With RPBE ΔSCF on r2SCAN+rVV10 geometries, we obtain for a Cl atom (in Cl3Hf; bonded to Hf) of the adsorbed product of the step HfCl4 → HfCl3* + Cl* on W(110)-(2×1) with 0.5 ML of O in threefold hollow sites (0.88 nm⁻² coverage) (remark: not checked against measurements; the product may have lower forms) a Cl 2p3/2 BE shift (after adding the work function of the surface without adsorbates, reference: Cl attached to Hf in HfCl4 vapor) of -2.04 eV.
With HSE06 ΔSCF on r2SCAN+rVV10 geometries, we obtain for a Cl atom (bonded to W; one of 2 alike) of intact adsorbed WO2Cl2 on OH-terminated α-cristobalite SiO2(101) bearing 4.9 single Si–OH groups per square nanometer (0.61 nm⁻² coverage) (remark: not checked against measurements) a ΔBE(Cl 2p3/2) vs. Cl bonded to W in WO2Cl2(g) of -1.21 eV.
Calculations on a Cl atom (in Cl2HSi; bonded to Si; Cl-Si 2.02 Å) of reacted SiHCl3 (split into Cl2HSi (on O) and Cl (on In)) on bare (111) surface of cubic bixbyite In2O3 (0.56 nm⁻² coverage) with r2SCAN ΔSCF on r2SCAN+rVV10 geometries (remark: not checked against measurements; other products may be lower) yield a ΔBE(Cl 2p3/2) vs. Cl bonded to Si in SiHCl3(g) of -0.93 eV, an initial-state contribution to the Cl 2p3/2 core-level shift relative to Cl bonded to Si in gas-phase SiHCl3 of 0.12 eV and a Cl 2p3/2 BE shift due to final-state effects, referenced to Cl bound to Si in SiHCl3 vapor of -1.05 eV.
With PBEsol ΔSCF on r2SCAN+rVV10 geometries, we obtain for a Cl atom (bonded to Ge, and to Ir of the surface; one of 3 alike) of intact adsorbed GeCl4 on adsorbate-free Ir (111) facet (0.98 nm⁻² coverage) (remark: not checked against measurements; partly dissociated, with a bond stretched by over 18%; at best metastable, as a reacted form is lower) a Cl 2p3/2 BE shift (after adding the work function of the surface without adsorbates, reference: Cl attached to Ge in GeCl4 vapor) of -2.93 eV.
Calculations on a Cl atom (in C2H6ClSi; bonded to Si) of reacted SiMe2Cl2 (split into C2H6ClSi (on O) and Cl (on Al)) on bare α-Al2O3(0001) (coverage 0.73 per nm²) with HSE06 ΔSCF on r2SCAN+rVV10 geometries (remark: not checked against measurements; other products may be lower) yield a core-level Cl 2p3/2 binding-energy shift (relative to Cl bonded to Si in gaseous SiMe2Cl2) of -1.56 eV.
Calculations on a Cl atom (bonded to Ti, and to Zr of the surface; one of 2 alike) of intact adsorbed TiCl4 on hydroxylated monoclinic ZrO2(-111) surface (4.5 bridging OH/nm²) (0.75 nm⁻² coverage) with r2SCAN ΔSCF on r2SCAN+rVV10 geometries (remark: not checked against measurements; a bond of the surface opens) yield a ΔBE(Cl 2p3/2) vs. Cl bonded to Ti in TiCl4(g) of -2.69 eV, an initial-state contribution to the Cl 2p3/2 core-level shift relative to Cl bonded to Ti in gas-phase TiCl4 of -1.45 eV and a Cl 2p3/2 BE shift due to final-state effects, referenced to Cl bound to Ti in TiCl4 vapor of -1.24 eV.
Calculations on a Cl atom (bonded to Sn, and to Hf of the surface) of intact adsorbed SnCl4 on amorphous HfO2 with 6.7 OH groups/nm² (0.84 nm⁻² coverage) with PBEsol ΔSCF on r2SCAN+rVV10 geometries (remark: not checked against measurements; one small patch, and a learned potential made the glass) yield a ΔBE(Cl 2p3/2) vs. Cl bonded to Sn in SnCl4(g) of -3.08 eV.